First-principles data

* WRu3Al2, (110) film, about 8 Å thick ({110} on the underlying cubic axes), with Cu for the outermost Al: HISS calculated E_g 0.00 eV
* CsUO3Br in P21/m, #11: HSE06 hybrid DFT calculated E_g 3.61 eV
* ZrU3S4Se4 in Pm, #6: MACE-MPA-0 (machine-learned potential) polycrystalline shear modulus in the Voigt-Reuss-Hill approximation 41.90 GPa, polycrystalline Young's modulus (Hill) 110.0 GPa, max. Γ phonon freq. (computed cell) 272.0 cm-1, energy of mixing ΔE_mix (reference states: USSe and ZrSSe, both in space group Pnma) 22.61 meV atom⁻¹, VRH Poisson's ratio 0.313, longitudinal acoustic velocity (polycrystalline average) 4.298 km/s
* IrNi3 in P4/mmm, #123: HSE06 hybrid DFT (remark: doubtful: it includes the strain energy of another functional's geometry) formation energy from the elements 0.03 eV per atom
* KVCl6 in F-43m, (110) surface, 17.0 Å film: DFT-LDA ionisation energy 7.30 eV
* CsCl-type RhIn in Pm-3m: DFT-LDA average DOS within approximately ±0.4 eV of the Fermi level 0.517 states/eV per atom
* AuCu7Sn8 in P2/m, neutral Cu vacancy (site 2 of 5), 32-atom cell, from the pure elements: r2SCAN meta-GGA formation enthalpy 0.42 eV
* PtCu3Al in R3m, neutral Pt vacancy, 35-atom cell, from the pure elements: HSE06 hybrid DFT (remark: doubtful: it includes the strain energy of another functional's geometry) formation enthalpy 1.76 eV
* Sc2W2C3 in C2/m, #12, (001) surface, 5.2 Å film: HSE12 calculated E_g 0.00 eV
* Hf4GeC2Bi in P-6m2, #187, (11-20) surface, 6.7 Å film: r2SCAN meta-GGA nearest-neighbor distance averaged over all atoms 2.323 Å, film thickness (nucleus to nucleus) 6.001 Å, minimum nearest-neighbour distance 2.128 Å
* Cd2Zn2SSe3 in Amm2, #38, Ga on the Cd site, 1 in 8: DFT-LDA calculated maximum bandgap in the neighbourhood of the Fermi energy 0.449 eV, calculated energy of the lowest unoccupied state relative to the highest occupied state 0.000 eV
* BaIrGe in P213, #198, (001) surface, 10.1 Å film: r2SCAN+D3(BJ)-ATM surface energy σ 0.96 J m⁻²
* NaBeSb in P63/mmc, #194, (11-20) surface, 4.1 Å film: TASK electron affinity (EA) 1.80 eV
* SrB2MnO6 in R-3, neutral Sr vacancy, 40-atom cell: r2SCAN+rVV10 net spin magnetization integrated over the cell 10 Bohr magnetons, highest spin magnetic moment among all atomic sites 2.727 Bohr magnetons
* Ti12AgZn3 in P4/mmm, Li substituting for Zn (site 1 of 2), 1 in 6: GGA-PBEsol energy of substitution 1.83 eV
* CuB2C8N8 in C2/m, #12: rVV10 cell volume per atom 15.0 A^3/atom
* W2Mo3S4Se6 in Cm, #8, sheet, 2 layers: r2SCAN+D3(BJ) calculated E_g 1.30 eV
* Rb2PbTe2 in Ibam, #72, neutral Rb vacancy, 30-atom cell, from the pure elements: DFT-LDA (remark: doubtful: it includes the strain energy of another functional's geometry) formation enthalpy 2.30 eV
* TiIrCoGe in I-4m2, #119, (100) surface, 7.7 Å film: vdW-DF-cx (remark: doubtful: it includes the strain energy of another functional's geometry) surface energy σ 2.66 J m⁻²
* Sn3SiGe4 in Pmm2, #25, Sb on the Sn site (next to 2 Ge and 2 Sn), 1 in 12: PET-OMat-S (machine-learned potential) energy of substitution 0.24 eV
* Ni2AlSi2Ge in P21, #4: DFT-LDA average DOS within approximately ±0.4 eV of the Fermi level 0.227 states/eV per atom
* RuAl6 in Cmcm, #63, Pd on the Al site (site 3 of 3), 1 in 24: r2SCAN meta-GGA average DOS within approximately ±0.4 eV of the Fermi level 0.257 states/eV per atom
* D022 TaAl3 in I4/mmm, #139, Fe on the Al site (site 1 of 2), 1 in 27: r2SCAN meta-GGA average DOS within approximately ±0.4 eV of the Fermi level 0.232 states/eV per atom, spin polarization near the Fermi level -16.80 %, net spin magnetization integrated over the cell 3.874 Bohr magnetons, highest spin magnetic moment among all atomic sites 3.120 Bohr magnetons
* Sr3Zn2Sn4 in C2/m, #12: HISS average DOS within approximately ±0.2 eV of the Fermi level 0.169 states/eV per atom